Compound & Case & Theory & Remark & Result \\
\hline
InGaZnO4 (amorphous, low density, 5.24 g/cm³) & Zn atom (bonded to 4 O; 3.41 Å from the defect) at an O vacancy (charge +2; the missing O was bonded to 1 In, 1 Ga and 1 Zn; nearest metals In at 1.8 Å, Zn at 2.1 Å, Ga at 2.5 Å, Zn at 2.8 Å and Zn at 3.1 Å) & LAK on r2SCAN geometries & such values missed their lab check; a learned potential made the glass; includes a lasting rearrangement of the glass & ⁶⁷Zn C_Q 41.8 MHz \\
low quartz (SiO2) & fluorine–hydrogen defect pair (F_{i}–H_{i}), most stable geometry for each charge state & DD-r2SCAN & the pair may not be bound; not checked against measurements & charge-state -2 relaxation volume, Fermi level pinned to the valence band edge 26.0 Å³; relaxation volume in charge state -2 with the Fermi level at the conduction band minimum -15.3 Å³; formation energy shift per percent of tensile biaxial (001) strain, q = -2, at EF = EV -101 meV/%; dE_f/dε for uniaxial stress ∥ [100] (ε > 0 in tension, q = -2, EF = E_VBM, min. over orientations) -46 meV/%; upper limit over orientations of the formation energy vs. tensile strain slope, uniaxial stress along [100], charge -2, Fermi energy at the valence band edge -38 meV/% \\